First-principles data

DFT-r2SCAN predicts that monoclinic Al5Cu2Ir2Ni [No. 8] has a mean distance between the Ir site and its first-shell neighbors of 2.636 angstrom.